wurtzite Al0.67Sc0.33N(0001) thin-film capacitor with its top and bottom Pt(111) electrodes shorted together, 8 cation planes thick, ordered alloy with zigzag chains of the rarer cation, fcc Pt strained to fit the film, abrupt single-domain model, with 1/3 N added for each outermost cation at its top interface, polarized toward the top interface, at the interface that the polarization points away from by r2SCAN+rVV10 (remark: not checked against measurements) -> areal density of N(film)–Pt(electrode) contacts 10.9 per nm², min. contact length (film N to electrode Pt) 2.09 angstrom, average N–Pt contact length (N in the film, Pt in the electrode) 2.12 angstrom, areal density of Sc(film)–Pt(electrode) contacts 14.5 per nm², min. contact length (film Sc to electrode Pt) 2.66 angstrom, average Sc–Pt contact length (Sc in the film, Pt in the electrode) 3.32 angstrom
gas-phase reaction SnH3(OEt) → SnH4 + MeCHO by CCSD(T)//PBE0-D3(BJ) (remark: not checked against measurements) -> one-step activation enthalpy at 298 K 218.9 kJ mol⁻¹